{"formula": "a-Si3N4 slab terminated by NH2 (4.3 nm⁻²) and NH (4.3 nm⁻²)", "case": "reaction N-H* + MoCl5 → N-MoCl4* + HCl at a full inhibitor layer of 2,2,6,6-tetramethyl-3,5-heptanedione (enol) (bound by Hthd + NH2* → C11H19O2* + NH3; 1.7 per nm²), A = 1.16 nm² per cell", "xc": "rev-vdW-DF2//r²SCAN+rVV10", "remark": "not checked against measurements; a higher saddle may lie on the way; from a constrained structure, not a true saddle; its edge-sharing tetrahedra may be unusually reactive; one patch of a glass that a learned potential made; the slab has a lower form", "ΔE‡ relative to the separated reactants [eV]": 1.16, "TS energy on the inhibited surface relative to that on the uninhibited surface, each at its best site [eV]": 2.00}